Ga2AlZn3Au6Sr3 in F222, orthorhombic by r2SCAN meta-GGA => cell length a 6.187 angstrom, unit cell dimension b 11.32 angstrom, lattice parameter c 18.45 angstrom, volumetric mass density 9.288 g/cc, avg. NN distance rNN 2.748 angstrom, shortest center-to-vertex distance in the Zn coordination polyhedron 2.597 angstrom
SnCdSeTe in R3m by rVV10 => atomic volume 28.7 A^3/atom